Calculated properties

1. KZnCl3 in Pm-3m, cubic: r²SCAN ΔH_f -1.69 eV atom⁻¹
2. ZrTaPt8 in Cmmm, orthorhombic: LDA ΔH_f -0.38 eV atom⁻¹
3. LiGe6 in Cmcm, orthorhombic: PBEsol ΔH_f 0.03 eV atom⁻¹
4. LaInOSe2 in Aem2, orthorhombic: MACE-MPA-0 (machine-learned potential) ΔH_f -1.87 eV atom⁻¹
5. monoclinic NbTe2 in C2/m: r2SCAN+D3(BJ) ΔH_f -0.54 eV atom⁻¹
6. Mg2HgZnSeTe3 in Amm2: mBEEF (remark: doubtful: it includes the strain energy of another functional's geometry) ΔH_f -0.77 eV atom⁻¹
7. Ti2ReSSe5 in Cm, monoclinic: rev-vdW-DF2 ΔH_f -0.83 eV atom⁻¹
8. PdNi2AgIn6 in Pm: SevenNet-0 (machine-learned potential) ΔH_f -0.18 eV atom⁻¹
9. WMo2Co in R-3m, rhombohedral: PET-OMat-S (machine-learned potential) ΔH_f 0.35 eV atom⁻¹
10. TaWTiS6 in Cm, monoclinic: BEEF-vdW (remark: doubtful: it includes the strain energy of another functional's geometry) ΔH_f -1.01 eV atom⁻¹
11. In2Al2NP3 in Pmm2, orthorhombic: WC (remark: doubtful: it includes the strain energy of another functional's geometry) ΔH_f -0.43 eV atom⁻¹
12. Sr2PdAuIn4 in Amm2, orthorhombic: PBEsol ΔH_f -0.60 eV atom⁻¹
13. Sc3Ga in Immm: SevenNet-0 (machine-learned potential) ΔH_f -0.36 eV atom⁻¹
14. VPdS2 in P-6m2, hexagonal: PBEsol ΔH_f -0.82 eV atom⁻¹
15. WMnFeGa in P4_222, tetragonal: N12 ΔH_f -0.20 eV atom⁻¹
16. CdSn3S4 in R-3m: PBEsol ΔH_f -0.47 eV atom⁻¹
17. Be3Zn3SeTe5 in P3m1, trigonal: PBEsol ΔH_f -0.39 eV atom⁻¹
18. HfWSi2C4 in P3m1, trigonal, P3m1 chemical order, 10% hetero-pairs: r²SCAN ΔH_f -0.02 eV atom⁻¹
19. Hf2Zr2C3O in R-3m, rhombohedral: SOGGA11 (remark: doubtful: it includes the strain energy of another functional's geometry) ΔH_f -1.57 eV atom⁻¹
20. V3FeCP2 in P-62m, hexagonal: PBE ΔH_f -0.61 eV atom⁻¹
21. Cu2BiSbS2H4 in Amm2, orthorhombic: LDA (remark: doubtful: it includes the strain energy of another functional's geometry) ΔH_f 0.21 eV atom⁻¹
22. Y3RuPb3Ge2 in P-62m: PBEsol ΔH_f -0.47 eV atom⁻¹
23. 1T-titanium(IV) sulfide in P-3m1, trigonal: PET-OMat-S (machine-learned potential) (remark: doubtful: it includes the strain energy of another functional's geometry) ΔH_f -1.28 eV atom⁻¹ [measured: formation enthalpy -407.1 kJ/mol (298 K)]
24. Cu2Ni3Sn2 in C2/m: PET-OMat-S (machine-learned potential) ΔH_f 0.07 eV atom⁻¹